At the TASK level, MoS2 (P-6m2) shows a median optical excitation energy of 4.423 eV.

According to HSE06+D3(BJ), monoclinic CuF₃ (copper trifluoride) (C2/m, No. 12) (shear strain of +3% between the [010] and [001] directions) (remark: doubtful: the result may have an error that comes from the set-up or the analysis) has a median optical excitation energy of 5.820 eV.

At the GGA-PBEsol level, monoclinic Ba1 La1 Nb1 O6 Sr1 (Cm, No. 8) shows a median optical excitation energy of 7.494 eV.

At the HSE06+BSE level, trigonal As2 Ca1 O8 Ti1 (P3̄, No. 147) shows a median optical excitation energy of 6.812 eV.

According to MGGAC, trigonal Mg₂SiO₄ (dimagnesium silicate) (P3̄m1, No. 164) has a median optical excitation energy of 13.86 eV.

According to r²SCAN, zircon scandium orthovanadate has a median optical excitation energy of 6.852 eV.

According to r²SCAN, cubic Hf1 O6 Pt1 Sr2 (Fm3̄m, No. 225) (pressure: 10 GPa) has a median optical excitation energy of 7.909 eV.

At the optB86b-vdW level, monoclinic Cd1 O7 Si2 Zr1 (C2, No. 5) shows a median optical excitation energy of 9.737 eV.

At the r²SCAN level, chalcopyrite CuBSe₂ (-1.5% biaxial strain parallel to (001)) shows a median optical excitation energy of 5.042 eV, an energy difference ΔE with respect to the unstrained lattice of 3.620 meV/atom and a mean in-plane stress σ∥ (positive = tensile) of -2.264 GPa.

According to r2SCAN+rVV10, monoclinic Pt2 S3 Se5 Ti2 (Pm, No. 6) has a median optical excitation energy of 2.138 eV.

At the r²SCAN level, akimotoite (magnesium metasilicate) (R3̄, No. 148) (-3% biaxial strain parallel to (112̄0)) shows a median optical excitation energy of 14.80 eV, an energy difference ΔE with respect to the unstrained lattice of 24.16 meV/atom and a mean in-plane stress σ∥ (positive = tensile) of -15.02 GPa.

According to HSE, monoclinic AgInTe₂ (silver indium ditelluride) (P2₁, No. 4) has a median optical excitation energy of 4.056 eV.

According to GGA-PBEsol, trigonal Ag1 Al1 Ba1 F6 (P312, No. 149) (pressure: 3 GPa) has a median optical excitation energy of 13.15 eV.

At the r²SCAN level, rhombohedral Ba1 Cl6 Ni1 (R3̄m, No. 166) (pressure: 4 GPa) shows a median optical excitation energy of 1.559 eV.

At the GGA-PBEsol level, SrPbGeSe4 (Ama2) (+2.4% shear strain between [100] and [010]) shows a median optical excitation energy of 3.777 eV, an energy difference ΔE with respect to the unstrained lattice of 0.558 meV/atom and a shear component of the stress tensor of 0.291 GPa.

At the r²SCAN level, W3MoO12 (I4mm) (+2.4% uniaxial strain along [100], other dimensions held) shows a median optical excitation energy of 4.604 eV, an energy difference ΔE with respect to the unstrained lattice of 12.41 meV/atom and a σ_uniaxial (tensile > 0) of 11.90 GPa.

At the r²SCAN level, stannite-type CZGeS (ε_[001] = +2%, uniaxial) shows a median optical excitation energy of 5.089 eV, an energy difference ΔE with respect to the unstrained lattice of 1.309 meV/atom and a σ_uniaxial (tensile > 0) of 1.294 GPa.

At the AK13 level, tetragonal Au2 F8 Mg1 (I422, No. 97) shows a median optical excitation energy of 6.599 eV.

According to TPSS, monoclinic SrAl₂O₄ (strontium monoaluminate) (P2₁, No. 4) has a median optical excitation energy of 10.92 eV.

At the TM level, 8H-SiC (P63mc) (+3.6% shear strain between [11-20] and [1-100]) shows a median optical excitation energy of 7.333 eV.

According to TM, hexagonal Al2 P2 Sr1 (P6₃/mmc, No. 194) has a median optical excitation energy of 3.883 eV.

At the r²SCAN level, trigonal Ge1 O6 Ta1 Y1 (P312, No. 149) ((0001) biaxial strain, ε∥ = -3%, ε⊥ = 0) shows a median optical excitation energy of 10.09 eV, an energy difference ΔE with respect to the unstrained lattice of 36.50 meV/atom and a mean in-plane stress σ∥ (positive = tensile) of -16.45 GPa.

At the GGA-PBEsol level, orthorhombic La1 Lu2 O7 Ta1 (Cmcm, No. 63) (+0.75% biaxial strain parallel to (001)) shows a median optical excitation energy of 8.313 eV, an energy difference ΔE with respect to the unstrained lattice of 1.211 meV/atom and a mean in-plane stress σ∥ (positive = tensile) of 2.269 GPa.

At the rev-vdW-DF2 level, Ge2Bi2S5 (P-3m1) shows a median optical excitation energy of 2.623 eV.